Computed values

## cubic perovskite SrNbO3 (#221)
r²SCAN results
remark: has imaginary modes; without LO-TO splitting
maximum zone-center phonon frequency (no LO-TO splitting): 607 cm-1